- AgAlSn2S4 [P21/c]: r2SCAN+rVV10 bulk modulus 40 GPa
- Ti₂Cd₂N [#164]: DFT (r2SCAN) volume 15 Å³ per atom